First-principles data

[PBE+D3(BJ)] H8AsPF2 (space group Cm, monoclinic): mean bond length at the P site for 3-fold coordination = 1.422 Å, mean bond length at the As site for 3-fold coordination = 1.519 Å
[r2SCAN] ordered Au2As0.5P2.5 (space group Cm, monoclinic): mean bond length at the P site for 3-fold coordination = 2.274 Å, mean bond length at the As site for 3-fold coordination = 2.373 Å
[PBEsol] Sb2PS2 (space group C2/m): mean bond length at the P site for 3-fold coordination = 2.478 Å